Calculated properties

Q: What does rev-vdW-DF2 give for CH$_3$NCH$_2$ on Al-terminated γ-TiAl(110)?
A: The shortest bond from adsorbate C to surface Al is 2.18 Å, the shortest bond from adsorbate C to surface Ti is 2.38 Å, the shortest bond from adsorbate H to surface Ti is 2.02 Å, the shortest bond from adsorbate N to surface Al is 1.93 Å, the shortest bond from adsorbate N to surface Ti is 2.20 Å and the longest C-H bond length within the adsorbate is 1.15 Å.

Task: estimate the LC-ωPBE-D3(BJ)/SMD//B3LYP-D4 result for H$_3$PO$_4$-facilitated water attack on cluster-modeled SiGe (Ge(SiH$_3$)(OH)$_2$-SiH$_3$) with Ge-Si bond rupture in an aqueous medium (3 additional explicit water molecules, 1 M etchant, direct pathway without adduct formation) (remark: this method missed its lab check; a lower path may exist; ωB97M-V's barriers for Ge and SiGe are far above those from measured etch rates).
Answer: Gibbs energy barrier at 25 °C (largest rise from the reactants or any minimum reached first) 184.5 kJ/mol and log10 of the Eyring rate per bond in s⁻¹ (25 °C, 1 mol/L of etchant) -19.5

Task: estimate the rev-vdW-DF2 result for an ordered monolayer of the carboxylic acid C13H23F3O2 (R-COOH → RCOO* + H*, R = 12,12,12-trifluorododecyl, H* on a surface anion) on α-Al$_2$O$_3$ (surface orientation (0001), no adsorbates) (molecular coverage 3.83 nm⁻², 3 per periodic cell) (remark: includes a rearrangement of the surface; a surface atom has sunk, which raises the work function, and another form may be as low).
Answer: number of gauche bonds in the tails 0 per cell, mean number of bonds to the surface 1 per molecule and mean bond length from the molecule's O to the surface's Al 1.81 Å

Task: estimate the DFT (r2SCAN) result for a C$_\text{i}$ center in monoclinic HfO$_2$ (most stable geometry for each charge state) (remark: not checked against measurements).
Answer: relaxation volume (charge +1, Fermi level at the valence band top) 3.5 Å³ and relaxation volume (charge +1, Fermi level at the conduction band bottom) 4.4 Å³

Q: What does r²SCAN + Boltzmann transport with a constant mean free path give for hexagonal ZrP (P6$_3$/mmc, hexagonal) (r2SCAN-optimized geometry) (remark: this method missed its lab check)?
A: The ordinary weak-field Hall coefficient at 295 K (negative if electron-like) (field along a) is -11.6 ×10⁻¹⁰ m³/C, the ordinary weak-field Hall coefficient at 295 K (negative if electron-like) (field along c) is -4.19 ×10⁻¹⁰ m³/C and the ordinary weak-field Hall coefficient at 295 K (negative if electron-like) (averaged over directions) is -9.16 ×10⁻¹⁰ m³/C.

Task: estimate the rev-vdW-DF2 result for a 5-layer stack of WS2 in AbA BcB CbC BcB AbA stacking (sites lettered from the bottom, anions in capitals) (remark: not checked against measurements).
Answer: mean electrostatic potential at layer 2's atoms minus layer 1's (from the bottom) -52.4 mV, mean electrostatic potential at layer 3's atoms minus layer 2's (from the bottom) -0.7 mV, mean electrostatic potential at layer 4's atoms minus layer 3's (from the bottom) 0.7 mV and mean electrostatic potential at layer 5's atoms minus layer 4's (from the bottom) 52.4 mV

Q: What does optB88-vdW//rev-vdW-DF2 give for N$_2$/PtSi(011), Si-terminated, axes b < a < c (remark: the same calculation in rev-vdW-DF2 missed its lab check)?
A: The adsorption energy (negative if bound) is -0.15 eV and the formation energy (against NH3(g) and H2(g)) is 1.40 eV.

Q: What does DFT (r2SCAN) give for an In atom (neighbours O at 2.02, 2.03, 2.09 and 2.16 Å; nearest metal In at 3.23 Å; 2.1 Å from the defect) at an O vacancy (charge +2; the missing O was bonded to 3 In; nearest metals In at 2.1 Å, In at 2.2 Å, In at 2.3 Å, In at 3.2 Å and In at 3.3 Å) in amorphous mixed oxide of indium, gallium and zinc in the atomic proportions 3:1:1 (remark: such values missed their lab check, which had only other elements; a learned potential made the glass)?
A: The quadrupole coupling C_Q of ¹¹⁵In is 314 MHz and the field-gradient asymmetry η is 0.68.

Task: estimate the detailed balance with unit sticking on r²SCAN+rVV10//rev-vdW-DF2 result for RhF$_6$ on the mixed aluminum/rhodium-terminated RhAl (110) surface (remark: the same calculation in rev-vdW-DF2 missed its lab check on binding energies; some starts fell apart, so it may be short-lived).
Answer: log10 of the desorption rate constant in s⁻¹ (200 °C) -47.8, log10 of the desorption rate constant in s⁻¹ (300 °C) -36.8 and log10 of the desorption rate constant in s⁻¹ (400 °C) -29.1

Task: estimate the PBEsol + defect scattering theory result for a Cu$_\text{Al}$ center in Ni$_2$Al$_3$ (P$\bar{3}$m1, trigonal) (Al 1a site) (remark: not checked against measurements).
Answer: residual resistivity in the dilute limit (averaged over directions) 5.89 μΩ cm per at.%

Q: What does r²SCAN ΔSCF on HSE06 geometries give for a Ga atom (bonded to 4 N at 1.95 to 1.96 Å; 3.4 Å from the defect's centre; 4.2 Å into the Al0.25Ga0.75N from the interface at the Ga face (0001) of GaN) at interstitial H (charge +1; 5.4 Å into the Al0.25Ga0.75N from the interface at the Ga face (0001) of GaN) in a stack of commensurately strained Al$_{0.25}$Ga$_{0.75}$N on (0001) GaN (remark: atoms' shifts narrowly missed their lab check; one small model of the interface; the alloy is an ordered stand-in)?
A: The core-level Ga 2p binding-energy shift (relative to the same atom without the defect) is 0.34 eV.

Task: estimate the scalar-relativistic r²SCAN result for a single gas-phase pair of neutral F and Pt atoms (lowest state found, positive when the dipole vector (− to +) points toward Pt).
Answer: dipole moment (0.25 Å apart) 1.12 D, dipole moment (0.3 Å apart) 1.68 D, dipole moment (0.35 Å apart) 1.64 D, dipole moment (0.4 Å apart) 1.33 D, dipole moment (0.45 Å apart) -1.97 D and dipole moment (0.5 Å apart) -2.66 D

Q: What does ωB97M-V//r²SCAN+rVV10 with a CCSD(T) cluster correction give for the etch step (*Si)2SiF2 + HF(g) + H2O(g) → (*Si)SiF3 + *SiH + H2O(g) (HF breaking the Si-Si back bond, with H2O as the proton's relay; once the site has reacted with 1 HF) on Si(111) terminated with one H per outermost Si atom (1.15 nm² slab cell) (remark: r2SCAN+rVV10 missed its lab check on barriers; a lower path may exist)?
A: The activation barrier (from the adsorbed state) is 1.72 eV, the transition-state energy (relative to the separated reactants) is 1.06 eV and the reverse barrier (from the adsorbed products) is 2.54 eV.

Q: What does ωB97M-V/SMD//B3LYP-D4 give for aqueous-phase oxidation of the Ge-H bond in the GeH(GeH$_3$)$_2$-H cluster model of Ge by the HO$_2$⁻ anion (etchant conc. 1 M, single-step oxidation, 3 added explicit H₂O) (remark: this method missed its lab check; B3LYP-D4 and ωB97M-V disagree, so the saddle may be misplaced; probably too high, as this functional overestimates saddles with a long O-O bond; ωB97M-V's barriers for Ge and SiGe are far above those from measured etch rates)?
A: The Gibbs energy barrier at 25 °C (largest rise from the reactants or any minimum reached first) is 133.5 kJ/mol, the log10 of the Eyring rate per bond in s⁻¹ (25 °C, 1 mol/L of etchant) is -10.6 and the log10 of the second-order Eyring rate constant per bond in L mol⁻¹ s⁻¹ (25 °C, dilute limit) is -10.6.

Q: What does PBE0-D3(BJ) give for gaseous SnPh4?
A: The dipole moment is 0.01 D, the HOMO energy is -7.12 eV, the computed HOMO-LUMO gap is 6.47 eV, the zero-point energy is 951.4 kJ/mol, the standard entropy at 298 K is 655 J/(mol K) and the harmonic wavenumber of the strongest infrared band is 723 cm-1.

Q: What does DFT (r2SCAN) give for an In atom (bonded to 6 O; 3.91 Å from the defect) at an O vacancy (charge +2; the missing O was bonded to 2 In and 1 Ga; nearest metals In at 2.0 Å, In at 2.2 Å, Ga at 2.3 Å, In at 3.6 Å and Zn at 3.8 Å) in amorphous mixed oxide of indium, gallium and zinc in the atomic proportions 10:1:1 (remark: not checked against measurements; a learned potential made the glass; includes a lasting rearrangement of the glass; without the cell's charged background, about 0.2 eV higher per unit of positive charge; with the core hole its sign may differ)?
A: The initial-state In 1s binding-energy shift (relative to its element's mean in the defect-free film) is 0.21 eV and the initial-state In 1s binding-energy shift (relative to the same atom without the defect) is 0.20 eV.

Task: estimate the transition-state theory on HSE06-D3(BJ)//r²SCAN+rVV10 result for the etch step NF3(g) → F (on 1 In) + NF2 (on 1 P) (NF3 breaking its N-F bond) on unpassivated InP(110) surface (1.47 nm² slab cell) (remark: not checked against measurements).
Answer: log10 of the rate of crossing the barrier in s⁻¹ (from the gas at 1 Torr, per free site, 25 °C) -0.5, log10 of the rate of crossing the barrier in s⁻¹ (from the gas at 1 Torr, per free site, 250 °C) 0.8, log10 of the rate of crossing the barrier in s⁻¹ (from the gas at 1 Torr, per free site, 600 °C) 1.6, log10 of the rate constant of crossing the barrier in s⁻¹ (from the adsorbed state, 25 °C) 7.1 and log10 of the rate constant of crossing the barrier in s⁻¹ (from the adsorbed state, 250 °C) 9.3

Task: estimate the r²SCAN+rVV10 result for As on Se's site in free-standing monolayer InSe (remark: a lower bound, as the guest's own compounds aren't counted; not checked against measurements).
Answer: formation energy when neutral (In-rich, with As from solid As) 0.71 eV and formation energy when neutral (Se-rich, with As from solid As) 1.90 eV

Task: estimate the DFT (r2SCAN) result for an O atom (bonded to 2 In and 1 Zn; 3.90 Å from the defect) at an O vacancy (charge +2; the missing O was bonded to 1 In, 2 Ga and 1 Zn; nearest metals Zn at 2.0 Å, In at 2.1 Å, Ga at 2.2 Å, Ga at 2.3 Å and In at 3.7 Å) in amorphous mixed oxide of indium, gallium and zinc in the atomic proportions 3:1:2 (remark: such values missed their lab check; a learned potential made the glass; includes a lasting rearrangement of the glass).
Answer: quadrupole coupling C_Q of ¹⁷O 4.28 MHz and field-gradient asymmetry η 0.16

Q: What does optB88-vdW//rev-vdW-DF2 give for the reaction Mo((CH3)3CN)2(N(CH3)2)2* → Mo((CH3)3CN)2(CH3NCH2)(N(CH3)2)* + H* on Mo(111) (remark: the same calculation in rev-vdW-DF2 missed its lab check)?
A: The activation barrier from the adsorbed reactant is 0.18 eV and the energy of the transition state relative to the gas-phase reactant is -4.51 eV.

Task: estimate the DFT (PBEsol) result for SmScO$_3$ perovskite (stress-free Pnma structure, pseudocubic axes a ≤ b ≤ c, single domain, 0 K, constant strain) (remark: not checked against measurements).
Answer: permittivity between fields of ±1 MV/cm (along a) 26.3, polarization induced by 1 MV/cm (along a) 2.24 μC/cm² and energy density stored at 1 MV/cm (along a) 1.12 J/cm³

Q: What does PBE0-D3(BJ)/SMD//B3LYP-D4 give for the aqueous cleavage of the Si-O bond of Si(OH)3-OCH3 (a cluster model of deposited SiO2) by acid hydrolysis with H3O⁺ (3 added explicit waters, c(etchant) = 1 mol/L, along the associative path) (remark: this method missed its lab check; the change with temperature is unreliable; probably too high, as the hydronium must stay beside the bond)?
A: The log10 of the Eyring rate per bond in s⁻¹ (80 °C, 1 mol/L of etchant) is 1.2 and the log10 of the Eyring rate per bond in s⁻¹ (160 °C, 1 mol/L of etchant) is 1.4.

Q: What does HSE06 on r²SCAN geometries give for an O atom (bonded to 2 In and 1 Zn; 3.65 Å from the defect) at interstitial H (charge -1; as a hydroxyl; nearest metals In at 2.6 Å, In at 2.7 Å, In at 2.9 Å, In at 2.9 Å and Ga at 3.2 Å) in amorphous mixed oxide of indium, gallium and zinc in the atomic proportions 3:2:1 (remark: such values missed their lab check; a learned potential made the glass; it may ionize in a larger cell; metals trap two of the electrons, and in HSE06 such forms are almost never as stable as charge +1; the sign means little, as η is near 1)?
A: The quadrupole coupling C_Q of ¹⁷O is -4.35 MHz.

Q: What does HSE06-D3(BJ)//r²SCAN+rVV10 give for the reaction C2H2(g) → C2H2* (addition to dangling bonds; one C atom bonds to each site) at the two atoms of one dimer (bare Si and bare Si) on otherwise H-covered 3C-SiC(001)-2×1 (1.52 nm² cell) (remark: r2SCAN+rVV10 missed its lab check on barriers; a barrierless path may exist; the saddle may be that of another motion)?
A: The activation barrier (from the adsorbed state) is 0.00 eV, the transition-state energy (relative to the separated reactants) is -1.41 eV and the reverse barrier is 2.47 eV.

Q: What does RPBE on rescaled PBEsol geometries give for the (2 2 $\bar{1}$) face of WSi$_2$ (C11b structure, unreconstructed, vicinal to (110), second lowest-energy edge termination in PBEsol at midway chemical potentials, whose least coordinated atom is Si with 5 neighbours, stoichiometric) (remark: not checked against measurements)?
A: The work function is 4.3 eV.

Task: estimate the LAK on r²SCAN geometries result for a Zn atom (bonded to 4 O; 2.60 Å from the defect) at interstitial H (charge -1; as a hydroxyl; nearest metals Zn at 2.6 Å, In at 2.7 Å, In at 2.8 Å, Zn at 2.9 Å and Zn at 2.9 Å) in amorphous indium zinc oxide with an atomic In:Zn ratio of 1:3 (remark: such values missed their lab check; a learned potential made the glass; it may ionize in a larger cell; metals trap two of the electrons, and in HSE06 such forms are almost never as stable as charge +1).
Answer: quadrupole coupling C_Q of ⁶⁷Zn 10.2 MHz

Task: estimate the ωB97M-V without VV10//ωB97X-D3(BJ) result for gaseous SeO2Cl2 (name: dichlorodioxoselenium) (remark: not checked against measurements).
Answer: mean static electronic polarizability 9.77 Å³

Q: What does RPBE give for interstitial H at the coincidence interface of B20 CoSi(001) with Ru(0001) (one solute per 0.96 nm² of interface, lattice-matched at 5:15 surface cells with a 11.6° twist, mismatch strain of 2.5% and -1.4% taken up by Ru) (remark: the same calculation in r2SCAN missed its lab check; an idealized interface, with no sites tried inside the Ru; the interface was relaxed in a higher electronic state; the host has moments that may be an artifact; the conductor would break within itself first)?
A: The Rice-Wang change in the work of separation per solute atom (negative if embrittling) (solute on the Ru fracture surface) is -0.69 eV.

Task: estimate the harmonic transition-state theory on optB88-vdW//rev-vdW-DF2 result for F–H bond cleavage in adsorbed HF on Rh(211), leaving F* and H* (remark: the same calculation in rev-vdW-DF2 missed its lab check on barriers).
Answer: log10 of the forward rate constant in s⁻¹ (200 °C) 9.4, log10 of the forward rate constant in s⁻¹ (300 °C) 9.9, log10 of the forward rate constant in s⁻¹ (400 °C) 10.3, log10 of the backward rate constant in s⁻¹ (300 °C, per site at unit coverages) 4.7 and log10 of the reaction probability per collision from the gas (300 °C) -1.2

Task: estimate the HISS result for an Ag$_\text{i}$ center in β-Si$_3$N$_4$ (total magnetic moment 0 μB for q = -1 and 1 μB for q = -2) (remark: one charge is never the lowest (negative U); such values missed their lab check).
Answer: vertical photoionization energy (electron release from charge -2) 2.15 eV and vertical emission energy if radiative (hole capture at charge -2) 4.47 eV

Q: What does RPBE//rev-vdW-DF2 give for the reaction Ta(CH3)3* → Ta(CH3)2* + CH3* on N-terminated ε-TaN(10-11) (remark: this method puts whole depositions too far uphill)?
A: The reaction energy (each species adsorbed separately) is -0.53 eV.

Task: estimate the LAK on r²SCAN geometries result for P6_3mc ZnO with a substitutional Ge_Zn concentration of 5.9×10²⁰ cm⁻³ (1.39% of Zn sites) (without spin-orbit coupling, periodic arrangement of neutral dopant atoms, undoped bulk r2SCAN cell dimensions) (remark: the same calculation in HSE06 missed its lab check).
Answer: computed change in the band gap (undoped host with as many electrons in jellium) -0.009 eV, rise of the absorption edge (undoped host with as many electrons in jellium) 1.314 eV, optical effective mass (undoped host with as many electrons in jellium) 0.469 m_e and unscreened plasma energy (undoped host with as many electrons in jellium) 1.86 eV